HSE06 with spin-orbit coupling where it matters run on PbLa2S4 (I-42d, tetragonal) finished: average electron effective mass = 0.60 m0
HSE06 with spin-orbit coupling where it matters, over all directions run on NaLi2In3Se3S3 (P31m, trigonal) finished: average electron effective mass = 0.44 m0
HSE06 with spin-orbit coupling where it matters, over all directions run on Ca9Zr5Sn4N18 (C2/m), carriers: electrons finished: average electron effective mass = 0.43 m0
r²SCAN, without spin-orbit coupling, over all directions run on MgSeO4 (Cmcm, orthorhombic) finished: average electron effective mass = 0.52 m0
r²SCAN, without spin-orbit coupling, over all directions run on Ba2PtTiO6 (Fm-3m) finished: average electron effective mass = 0.41 m0
HSE06 with spin-orbit coupling where it matters, over all directions run on SrCdO2 (Pnma, orthorhombic) finished: average electron effective mass = 0.32 m0
r²SCAN+U+rVV10, without spin-orbit coupling, over all directions run on Ni2SiO6 (P-31m, trigonal) finished: average electron effective mass = 0.59 m0
HSE06 with spin-orbit coupling where it matters, over all directions run on SrHfSnS4 (Pnma, orthorhombic), carriers: electrons finished: average electron effective mass = 0.62 m0
r²SCAN, without spin-orbit coupling, over all directions run on KSbO(OH)4 (P-1, triclinic) finished: average electron effective mass = 0.49 m0
r²SCAN, without spin-orbit coupling, over all directions run on Sr2PbTiO6 (P21/c, monoclinic) finished: average electron effective mass = 0.41 m0
HSE06 with spin-orbit coupling where it matters, over all directions run on NaLu6Sn2N9 (P-31m, trigonal), carriers: electrons finished: average electron effective mass = 0.38 m0
HSE06 with spin-orbit coupling where it matters, over all directions run on HgI2Cl (P1) finished: average electron effective mass = 1.17 m0
HSE06 with spin-orbit coupling where it matters run on Ag2BeSiO4 (Pc) finished: average electron effective mass = 0.44 m0
HSE06 with spin-orbit coupling where it matters, over all directions run on CuCdAlTe3 (Cm, monoclinic) finished: average electron effective mass = 0.15 m0
HSE06 with spin-orbit coupling where it matters, over all directions run on AlGeTe (R-3m, rhombohedral) finished: average electron effective mass = 0.11 m0